Task: estimate the r²SCAN result for UFe2As2 in I4/mmm (no spin).
Answer: density 11.03 g cm⁻³, atomisation energy per atom 4.27 eV/atom and N(EF) 1.275 per eV per atom

Task: estimate the PET-MAD (on structures that it relaxed, not DFT) result for a (001) slab of ZrAlSb (zirconium aluminum antimonide) in P4/nmm.
Answer: dissociative adsorption barrier of gas-phase H2 (MLIP, on MLIP-relaxed structures) 1.48 eV and dissociation barrier of adsorbed H2 (MLIP, on MLIP-relaxed structures) 1.65 eV

Q: What does r²SCAN give for hexagonal LaCl3 in P63/m?
A: The average volume per atom is 27 Å^3/atom.

Task: estimate the r2SCAN+rVV10 result for AlSbO4 in I41md.
Answer: net magnetic moment μ 0.0 μ_B/atom

Q: What does r²SCAN give for PrCo2As2 (praseodymium cobalt arsenide) in I4/mmm (remark: 4f moments left out; the magnetic order is undecided)?
A: The net magnetic moment μ is 0.4 μ_B/atom.

Q: What does G0W0 from r2SCAN give for Tl3AsS3 in R3m (start: r²SCAN)?
A: The min. Eg^dir (G0W0, r2SCAN start) is 1.82 eV and the difference between the direct and fundamental band gaps (G0W0 from r2SCAN) is 0.00 eV.

Q: What does B3LYP-D3(BJ) energies with OrbMol vibrations in transition-state theory give for the trimethylsilyl compound Me3Si–N(CC(F)(F)F)CC(F)(F)F at 100 °C?
A: The log₁₀ of the oxide selectivity S_oxide is 8.52.

Q: What does HSE06 give for Pb5Mg2O12 (lead magnesium oxide) in C2/m?
A: The calculated minimum vertical gap between the valence and conduction bands is 1.91 eV.

Q: What does r2SCAN+rVV10 give for Pb2Cd3Cl2F8 in I4/mmm?
A: The average volume per atom is 16 Å^3/atom.

Task: estimate the PBE result for the dimerized Cl–Si(O)(O)–Si–OH surface.
Answer: E_strain + E_steric 0.90 eV per dimer and ionisation potential 5.08 eV

Q: What does r2SCAN+rVV10 give for chalcopyrite ZnSiAs2?
A: The density is 4.75 g cm⁻³, the decomposition energy ΔEd (compound minus competing phases) is -111 meV/atom and the atomisation energy per atom is 3.42 eV/atom.
Experimentally, it has a density of 4.72 g/cm³ (chalcopyrite, 298 K, X-ray).

Task: estimate the PBE result for a (10-11) slab of PaB2 (protactinium boride) in P6/mmm.
Answer: surface energy 2.3 J/m^2

Task: estimate the a fit to the RPA's screening (on r2SCAN's bands) result for Ca5Sb3F in Pnma.
Answer: inverse screening length μ 1.16 Å⁻¹

Q: What does r²SCAN give for Nb5P4 in I4/m?
A: The net magnetic moment μ is 0.0 μ_B/atom.

Task: estimate the r²SCAN result for spinel CdAl2S4 in Fd-3m.
Answer: heat of formation -1.1 eV/atom

Task: estimate the r2SCAN+rVV10 result for Mg4HgCl10 (magnesium mercury chloride) in R-3m.
Answer: net magnetic moment μ 0.0 μ_B/atom

Q: What does r²SCAN give for the (110) surface of AcRuSi3 in I4mm?
A: The surface energy is 1.2 J/m^2.

Task: estimate the vdW-DF3-opt2 result for BaGeO3 in R-3.
Answer: net magnetic moment μ 0.0 μ_B/atom

Task: estimate the r²SCAN result for thortveitite-type In2Ge2O7 in C2/m.
Answer: density 5.66 g cm⁻³, decomposition energy ΔEd (compound minus competing phases) -5 meV/atom and atomisation energy per atom 4.79 eV/atom

Task: estimate the r²SCAN result for YInO2 (yttrium indium oxide) in R-3m.
Answer: average volume per atom 17 Å^3/atom

Q: What does r2SCAN+rVV10 give for NaZn3AlS5 in Cmc21?
A: The density is 3.26 g cm⁻³, the decomposition energy ΔEd (compound minus competing phases) is 29 meV/atom and the atomisation energy per atom is 3.64 eV/atom.

Task: estimate the PBE result for HO–Si–O–Si(O)–OH dimers.
Answer: E_strain + E_steric 0.22 eV per dimer

Q: What does our DFT code (r2SCAN) give for CuInSe2:Be (N_Be = 10^16 cm⁻³, T_growth = 950 °C, anion share = 0.62, Cu share = 1) (remark: in holes, at the solubility limit)?
A: The base-10 logarithm of the doping limit per cm³ is 20.91.

Q: What does VASP (PBE, rigid bands) give for H|Ge1Si1|Cl at −3% strain with 3.3×10¹² electrons per cm²?
A: The electric-field-induced change in Eg is 44 meV, the gate bias voltage is 1.69 V and the capacitance-equivalent thickness (CET) is 1.82 nm.